compound; symmetry; case; functional; remark; common logarithm of the equilibrium H-to-host atom ratio in solid solution at 100 °C; common logarithm of the equilibrium H-to-host atom ratio in solid solution at 400 °C; common logarithm of the equilibrium H-to-host atom ratio in solid solution at 800 °C
nickel disilicide (NiSi₂); Fm3̄m, cubic; Hᵢ, at 1 bar H₂, assuming no compound formation; DFT-r2SCAN; not checked against measurements; -26.6; -16.2; -11.1